{"formula": "CuAlTeS", "sg": "I212121", "case": "(110) surface", "xc": "r2SCAN+rVV10", "surface energy σ [J m⁻²]": 0.54}